DFT results

amorphous InGaZnO4 of low density (4.75 g/cm³), O atom (bonded to 1 In, 1 Ga and 1 Zn at 1.82 to 2.20 Å), defect-free, quenched sample 6 / HSE06 on r²SCAN geometries (remark: such values missed their lab check; a learned potential made the glass) / C_Q(¹⁷O) 6.00 MHz